DFT results

At the B3LYP-D4/C-PCM level, the fourth intermediate in the aqueous cleavage of the B-N bond of B(NH2)2-NHB(NH2)2 (a cluster model of boron nitride) by acid hydrolysis with H3O⁺ (3 further explicit waters, etchant at 1 mol/L, associative path; at this point: adduct) shows a d(B–N) for the bond to the leaving group of 1.602 Å, a B-O bond length (entering group) of 1.408 Å and an angle between the newly formed bond and the leaving-group bond of 107 degrees.
At the B3LYP-D4/C-PCM level, the second transition state in the aqueous cleavage of the B-N bond of B(NH2)2-NHB(NH2)2 (a cluster model of boron nitride) by HF (3 further explicit waters, etchant at 1 mol/L, associative path; at this point: H transfer) shows a d(B–N) for the bond to the leaving group of 1.555 Å and a modulus of the imaginary frequency ωi of 963 cm⁻¹.
At the B3LYP-D4/C-PCM level, the third transition state in the aqueous cleavage of the B-N bond of B(NH2)2-NHB(NH2)2 (a cluster model of boron nitride) by F⁻ (3 further explicit waters, etchant at 1 mol/L, associative path; at this point: B-N breaks) shows a d(B–N) for the bond to the leaving group of 2.185 Å and a modulus of the imaginary frequency ωi of 236 cm⁻¹.